Simulation summary

When In adatom defect on a suspended 1T-ZrS2 monolayer is calculated with rev-vdW-DF2 (remark: depends on the cell's size; not checked against measurements), the energy of formation when neutral, from solid indium is -0.14 eV.

When Fe on Mo's site beside a vacancy of Se in free-standing monolayer 2H-MoSe2 is calculated with hybrid DFT (HSE06) (remark: a hybrid suits the metal reservoir poorly; not checked against measurements), the formation energy when neutral (from bcc Fe, bcc Mo and solid Se) is 4.82 eV.

We ran hybrid DFT (HSE06) on OH on Se's site in free-standing monolayer WSe2 (2H) under 2% biaxial compression (remark: a lower bound, as the guest's own compounds aren't counted; not checked against measurements) and found that its charge-neutral formation energy, W-rich limit, with O2 and H2 molecules as the O and H references is -1.08 eV and its charge-neutral formation energy, Se-rich limit, with O2 and H2 molecules as the O and H references is -0.13 eV.

When CF substituting for S in freestanding monolayer 2H-WS2 is calculated with rev-vdW-DF2 (remark: not checked against measurements), the formation energy when neutral (from graphite, F2 gas and α-S) is 0.60 eV.

We ran r2SCAN+rVV10 on free-standing 1T-SnS2 monolayer with Ni at the S site (remark: the same atoms are lower as another defect; a lower bound, as the guest's own compounds aren't counted; not checked against measurements) and found that its neutral dopant formation energy in Sn-rich conditions with fcc Ni as the dopant reference is 2.16 eV and its neutral dopant formation energy in S-rich conditions with fcc Ni as the dopant reference is 2.85 eV.

We ran hybrid DFT (HSE06) on Ga-substitutional As in freestanding ML GaSe (remark: a lower bound, as the guest's own compounds aren't counted; not checked against measurements) and found that its formation enthalpy of the neutral defect in the Ga-rich limit, with the As chemical potential set by solid As is 2.41 eV and its formation enthalpy of the neutral defect in the Se-rich limit, with the As chemical potential set by solid As is 1.00 eV.

When (Ni_MoV_S) pair in suspended monolayer 2H-MoS2 is calculated with r2SCAN+rVV10 (remark: a lower bound, as the guest's own compounds aren't counted; not checked against measurements), the neutral dopant formation energy in Mo-rich conditions with fcc Ni as the dopant reference is 4.18 eV and the neutral dopant formation energy in S-rich conditions with fcc Ni as the dopant reference is 2.79 eV.